cubic Al(111) on a cubic Lu2O3(110) substrate, lattice match 4 by r2SCAN+rVV10 with HSE06 band edges (remark: this method failed a lab check: a barrier's change between two metals on one substrate) => electron injection barrier 1.41 eV, hole injection barrier 4.30 eV
La/InAs(110) interface by r2SCAN meta-GGA => specific interface energy γi -4.54 J m⁻²
PbBi2Te4/PtSTe heterobilayer by HSE06 with r2SCAN's spin-orbit shift (remark: unreliable, as it has next to no gap) => computed energy gap of PtSTe 1.23 eV
cubic Au(111)/hexagonal Pt2Ge(11-21) stack by r2SCAN+rVV10 => ideal work of separation 2.27 J m⁻², minimum interfacial distance 2.57 Å, ΔΦ (Au relative to Pt2Ge) 0.0878 eV
tetragonal MgF2(110) on top of orthorhombic MgB7(011) by r2SCAN+rVV10 with HSE06 band edges => band offset VBM(MgF2) − VBM(MgB7) -4.85 eV, band offset CBM(MgF2) − CBM(MgB7) 2.63 eV
Al/CdTe(001) interface by r2SCAN meta-GGA => specific interface energy γi 0.775 J m⁻²
In0.9375Al0.0625As0.875Sb0.125/In0.6875Al0.3125As0.375Sb0.625 heterojunction, strained to GaSb (001) by HSE06 with spin–orbit coupling => band offset CBM(In0.6875Al0.3125As0.375Sb0.625) − CBM(In0.9375Al0.0625As0.875Sb0.125) 0.645 eV, band offset VBM(In0.9375Al0.0625As0.875Sb0.125) − VBM(In0.6875Al0.3125As0.375Sb0.625) -0.295 eV, computed energy gap of In0.9375Al0.0625As0.875Sb0.125 0.250 eV, computed energy gap of In0.6875Al0.3125As0.375Sb0.625 0.600 eV
tetragonal TeO2(100) on top of rhombohedral Al2O3(01-12) by r2SCAN+rVV10 with HSE06 band edges => band offset VBM(TeO2) − VBM(Al2O3) 1.04 eV, band offset CBM(TeO2) − CBM(Al2O3) -3.03 eV
orthorhombic KAs(001)/tetragonal Sr3SiO5(101) stack by r2SCAN+rVV10 => ideal work of separation 0.666 J m⁻², minimum interfacial distance 2.62 Å, interface dipole -0.817 eV
cubic LiCl(100) on top of cubic CsPbCl3(100) by r2SCAN+rVV10 with HSE06 band edges => band offset VBM(LiCl) − VBM(CsPbCl3) -2.60 eV, band offset CBM(LiCl) − CBM(CsPbCl3) 3.74 eV
hexagonal Ti3V2Ge3 in P63/mcm, (11-22)-oriented surface by DFT (PBEsol) => workfunction 4.12 eV
Cu(111) in contact with MgGa2O4(001) by r2SCAN+rVV10 (remark: this method failed a lab check: a work of adhesion's change between two substrates) => ideal work of separation 0.820 J m⁻², work of adhesion (lesser of the work of separation and twice the metal surface energy) 0.820 J m⁻², Young–Dupré contact angle 124 degrees
hexagonal Si3N4(10-10) on top of orthorhombic K2SO4(001) by r2SCAN+rVV10 with HSE06 band edges => band offset VBM(Si3N4) − VBM(K2SO4) 3.12 eV, band offset CBM(Si3N4) − CBM(K2SO4) 1.33 eV
cubic Ir(100) on a hexagonal GaN(11-20) substrate by r2SCAN+rVV10 with HSE06 band edges (remark: this method failed a lab check: a barrier's change between two metals on one substrate) => electron injection barrier 1.49 eV, hole injection barrier 1.71 eV; vs measured: Ir on GaN: Schottky barrier for electrons = 1.13 eV
Ag(111) in contact with ZrO2-terminated BaZrO3(001) by r2SCAN+rVV10 => film–substrate separation 2.64 Å
I41/a BaWO4(101) on P21 HfZrO4(001) [ferroelectric hafnia (100)] by r2SCAN+rVV10 => ideal work of separation 0.697 J m⁻², minimum interfacial distance 2.16 Å, interface dipole -2.51 eV